{"formula": "pristine Cu(111)", "case": "tricarbonyl(trimethylenemethane)ruthenium adsorbed on a full inhibitor layer of trichloro(propyl)silane (bound by Si(nPr)Cl3 → SiC3H7Cl2* + Cl*; 2.0 per nm²), less one molecule per cell,, 1.48 nm² surface unit cell", "xc": "r2SCAN+rVV10", "shortest C–Cu distance between the molecule and the surface (C in the molecule, Cu in the surface) [Å]": 2.06, "z(Ru, precursor) − z(top heavy atom, undisturbed layer) [Å]": -1.8, "Q_Bader(adsorbate) [e]": -0.58}